Simulation summary

* bare TiSi2(001) in the C54 phase, tetrakis(dimethylamido)hafnium adsorbed on a full inhibitor layer of 3-hexyne (bound by hexyne → C6H9* + H*; 2.6 per nm²), less one molecule per cell,, in-plane cell area 1.57 nm²: optB88-vdW//r2SCAN+rVV10 (remark: not checked against measurements; the slab has a lower form) adsorption energy of the intact molecule, negative when bound -1.89 eV
* O2* dissociation to 2 O* on Si-terminated tetragonal MoSi2(112) in the presence of preadsorbed oxygen (12.1 atoms/nm²), slab cell with a surface area of 1.24 nm²: harmonic transition-state theory on rev-vdW-DF2 (remark: this method missed its lab check on clean surfaces' barriers; the surface itself rearranges; it may split as it lands; the layer has a lower arrangement that the search missed; the layer rearranges into a higher form than its reference, and a lower one may exist; may include a further rebuilding of the surface; the path may rise further; only an estimate, as no saddle converged) log10 of the forward rate coefficient in s⁻¹ at 200 °C 5.1, log10 of the forward rate coefficient in s⁻¹ at 300 °C 6.6, log10 of the forward rate coefficient in s⁻¹ at 400 °C 7.6
* hawleyite (CdS), interstitial Ta: DD-RSH-CAM (remark: a lower state may be missing; a further charge may be stable; this method missed its lab check) highest stable charge state 5 e, minimum stable charge state 0.00 e
* bare W(110), reaction 2 SiC4H11O3* → SiC4H10O3* + C4H10 + SiH2O3* at a full inhibitor layer of butyltrihydroxysilane (bound by Si(nBu)(OH)3 → SiC4H11O3* + ½ H2; 5.4 per nm²), 1.48 nm² cell: r2SCAN+rVV10 (remark: other bonds change too) partial charge of the reacting W atom at the transition state from Bader analysis 0.30 e, partial charge of the reacting Si atom at the transition state from Bader analysis 2.60 e, partial charge of the reacting C atom at the transition state from Bader analysis -0.51 e
* O-atom loss on electron ionization of gaseous SbO2Br (products: SbOBr⁺ + O + 2 e⁻): PBE0-D3(BJ)//ωB97X-D3(BJ) (remark: not checked against measurements) 0 K thermochemical limit for the reaction 11.78 eV
* (3-dimethylaminopropyl)dimethylindium adsorbed on bare β-Ga2O3(010), coverage 0.73 per nm², reacted: split into InC6H15N (on Ga and O) and CH3 (on Ga), 1 In-C bond opened: rev-vdW-DF2//r2SCAN+rVV10 (remark: not checked against measurements; the surface is metastable, as it has a lower form; other products may be lower) reactive adsorption energy relative to the gas-phase molecule (negative = exothermic) -3.17 eV
* amorphous InGaZnO4, Ga atom (bonded to 4 O; 3.54 Å from the defect) at an O vacancy holding two H (charge 0; as two H on metals; the missing O was bonded to 1 In and 2 Ga; nearest metals Ga at 2.0 Å, Ga at 2.0 Å, In at 2.4 Å, Zn at 2.9 Å and Zn at 3.0 Å): r2SCAN (remark: such values missed their lab check; a learned potential made the glass) ⁷¹Ga quadrupole coupling constant (C_Q) 12.0 MHz, electric field gradient asymmetry parameter 0.48
* electron-attachment-induced fragmentation of vapor-phase OsF3 into OsF2⁻ and neutral F: PBE0-D3(BJ)//ωB97X-D3(BJ) (remark: not checked against measurements) 0 K thermochemical limit for the reaction 1.46 eV
* bare rutile-phase TiO2 (110) substrate, surface Ti atom (bonded to 5 O, and to Cl of the adsorbate; 1.4 Å below the adsorbate-free surface's top heavy atom; one of 2 alike) beside the adsorbed product of the step MoO2Cl2 → MoO2Cl* + Cl*, at a coverage of 0.87/nm²: PBEsol ΔSCF on r2SCAN+rVV10 geometries (remark: its lab check passed, but had no case like this; its calibration, in a metal, may not carry over; the product may have lower forms; less sure, as electrons probably drifted into a level that the hole pulls down; less sure for a transition metal in a compound) binding energy E_b of the titanium 2p3/2 level with respect to the vacuum level of the surface without adsorbates (calibrated to one measured line) 463.37 eV
* hydroxylated (101) face of α-cristobalite SiO2 with 4.9 OH nm⁻² present as single silanols, band of the Si-O stretch of OH bonded to Si (mixed with the bend of OH bonded to Si; motion of the slab's own bonds; 4 modes per cell) at the reacting site before the step O-H* + Si(nPr)(OMe)3 → O-Si(nPr)(OMe)2* + MeOH, 1.6 nm² per periodic cell: r2SCAN+rVV10 (remark: such values missed their lab check in r2SCAN+rVV10) intensity-weighted mean harmonic frequency 911 cm⁻¹
* amorphous InGaZnO_x (In/Ga/Zn molar ratio 5/1/3), O atom (bonded to 4 In; 3.26 Å from the defect) at an O vacancy holding one H (charge +1; as H on metal; the missing O was bonded to 2 In, 1 Ga and 1 Zn; nearest metals Ga at 2.0 Å, In at 2.3 Å, In at 2.5 Å, Zn at 2.5 Å and In at 3.4 Å): HSE06 on r2SCAN geometries (remark: such values missed their lab check; a learned potential made the glass; the sign means little, as η is near 1) ¹⁷O quadrupolar coupling constant C_Q -1.73 MHz
* a-InZnO (In:Zn = 1:1), O atom (bonded to 1 In and 3 Zn at 1.95 to 2.11 Å), undefected host, quenched structure no. 4: HSE06 on r2SCAN geometries (remark: such values missed their lab check; a learned potential made the glass) ¹⁷O quadrupolar coupling constant C_Q -2.61 MHz
* bare Cu(111), reaction SiMe2(nBu)(NMe2) → C8H20NSi* + H* (by C-H scission; SiMe2(nBu)(NMe2) = butyl(dimethylamino)dimethylsilane), 1.48 nm² cell: r2SCAN+rVV10 (remark: this method missed its lab check on barriers; a lower path may exist) activation barrier relative to the adsorbed state 1.17 eV, saddle-point energy relative to the isolated reactants -0.14 eV
* CNH2(ads) → CNH(ads) + H(ads) on CoAl(110) with mixed Al/Co termination: r2SCAN+rVV10//rev-vdW-DF2 (remark: the same calculation in rev-vdW-DF2 missed its lab check; the slab's lower magnetic state isn't used) E_TS − E_IS, with the adsorbed reactant as initial state 1.40 eV
* a-GaZnO (Ga:Zn = 1:5), O atom (neighbours Zn at 1.96 Å (which has 4 O), Zn at 1.98 Å (4 O), Zn at 1.98 Å (4 O), Zn at 2.13 Å (4 O); 2.45 Å from the defect) with the most spin in its sphere at interstitial H (charge 0; as H on metal; nearest metals Zn at 1.7 Å, Zn at 1.7 Å, Ga at 2.9 Å, Zn at 3.0 Å and Zn at 3.1 Å): r2SCAN (remark: a learned potential made the glass; the structure isn't a minimum in HSE06; this form is never the stable one in HSE06) s-channel spin population in the atom's projector augmented-wave sphere 0.005 electrons, p-electron spin moment of the atom within its PAW sphere 0.145 electrons
* adsorbate layer of NH on Mo5Si3(110) with Si termination, slab cell with a surface area of 1.01 nm²: rev-vdW-DF2 (remark: not checked against measurements; the surface itself rearranges) mean formation energy per adsorbate at 11.9 per nm², against NH3(g) and H2(g) -0.32 eV, mean formation energy per adsorbate at 13.9 per nm², against NH3(g) and H2(g) -0.21 eV, mean formation energy per adsorbate at 16.9 per nm², against NH3(g) and H2(g) -0.07 eV